Simulation summary

orthorhombic OsSe2Cl12 [Fdd2, orthorhombic], osmium-189 Mössbauer spectra | r2SCAN+rVV10 | Mössbauer quadrupole coupling of osmium: 23.18 mm/s | osmium electric field gradient (Vzz): 32.5 ×10²¹ V/m² | electric field gradient asymmetry η at the osmium nucleus: 0.62
monoclinic MnIBr4 [C2/c, monoclinic] | DFT (r2SCAN) | Curie point Tc: 143 K | T_MFA: 180 K | Curie–Weiss temperature: 180 K | spin-wave bandwidth: 36 meV | spin stiffness D: 194 meV Å² | exchange stiffness: 1.6 pJ/m
tetragonal Ba9In4H [I4/m, tetragonal] | DFT (r2SCAN) | indium electric field gradient (Vzz): 5.31 ×10²¹ V/m² | electric field gradient asymmetry η at the indium nucleus: 0.56 | magnitude of the In quadrupole coupling constant: 99.1 MHz | maximum indium nuclear quadrupole resonance (NQR) frequency: 16.1 MHz | hydrogen electric field gradient (Vzz): 0.01 ×10²¹ V/m²
MnAu4Zn7 [P-1] | DFT (r2SCAN) | electric field gradient asymmetry η at the manganese nucleus: 0.28
monolayer Bi2Se3 on Bi(01-12) | r2SCAN+rVV10 with HSE06 band edges (remark: this method failed a lab check: a barrier's change between two contacts, against spectra) | φBn: -0.865 eV | φBp: 1.637 eV
ZnSiO3 [Ibam], holes | HSE06 + spin-orbit coupling (remark: The holes are so heavy that they may hop rather than move in bands, which the calculation assumes) | absolute Seebeck coefficient S(T = 600 K) at doping level N = 1e+18 cm⁻³: 883 uV/K | absolute Seebeck coefficient S(T = 600 K) at doping level N = 1e+19 cm⁻³: 684 uV/K | absolute Seebeck coefficient S(T = 600 K) at doping level N = 1e+20 cm⁻³: 486 uV/K | absolute Seebeck coefficient S(T = 600 K) at doping level N = 1e+21 cm⁻³: 288 uV/K
orthorhombic Ho3Pt [Pnma, orthorhombic] | DFT (r2SCAN) | platinum electric field gradient (Vzz): 28.3 ×10²¹ V/m² | electric field gradient asymmetry η at the platinum nucleus: 0.55
Zr3Ru2Au [P4/mmm] | DFT (r2SCAN) | gold electric field gradient (Vzz): 0.69 ×10²¹ V/m² | electric field gradient asymmetry η at the gold nucleus: 0.00 | magnitude of the Au quadrupole coupling constant: 9.07 MHz | maximum gold nuclear quadrupole resonance (NQR) frequency: 4.53 MHz
orthorhombic MnFeAl2 [Pmmm, orthorhombic] | r2SCAN + spin-orbit coupling | anisotropy constant K: 0.0018 MJ/m³ | magnetic anisotropy energy (MAE): 0.0003 meV per magnetic atom
tetragonal AgIn2AsS2 [I-4m2, tetragonal], Mn atom occupying an In lattice site (MnIn), growth conditions giving the lowest defect formation energy | r2SCAN+rVV10 with HSE06 band edges | E_f(q = 0, EF = E_VBM): 1.04 eV
hexagonal Ca3AuGa3Sn2 [P-62m, hexagonal], gold-197 Mössbauer spectra | DFT (r2SCAN) | Mössbauer quadrupole splitting of gold: -0.52 mm/s | gold electric field gradient (Vzz): -4.87 ×10²¹ V/m² | electric field gradient asymmetry η at the gold nucleus: 0.00
orthorhombic KAgCO3 [Ibca, orthorhombic], 300 K | DFT (r2SCAN) | specific-heat-weighted anharmonic phonon linewidth in percent of frequency: 3.3
α-LaS2 | HSE06 + spin-orbit coupling | undoped electrical conductivity over relaxation time along the best-conducting direction at 600 K: 2.5e-05 ×10¹⁸ per Ω m s | electrical conductivity divided by relaxation time (undoped, second-best conducting axis, 600 K): 2e-05 ×10¹⁸ per Ω m s
CoCuSb [P4/nmm] | DFT (r2SCAN) | spin stiffness D: 784 meV Å² | exchange stiffness: 9.4 pJ/m
InP5 [Pmc21] | r2SCAN + spin-orbit coupling (remark: The undoped crystal's own electrons and holes change the coefficient by 10 μV/K or more up to 10¹⁸ per cm³ at 600 K and up to 10¹⁹ at 900 K, and the second set's often at heavier doping and lower temperature too. Those values hang on the gap, and on giving electrons and holes the same relaxation time. r2SCAN usually makes a gap too narrow. HSE06 gives these bands a gap of 0.90 eV) | intrinsic c-axis thermopower at 900 K: 3 uV/K
RbGeIO6 [P312] | DFT (r2SCAN) | Rb RMS displacement per axis at 298 K: 0.131 angstrom | Ge RMS displacement per axis at 298 K: 0.078 angstrom | I RMS displacement per axis at 298 K: 0.073 angstrom | O RMS displacement per axis at 298 K: 0.092 angstrom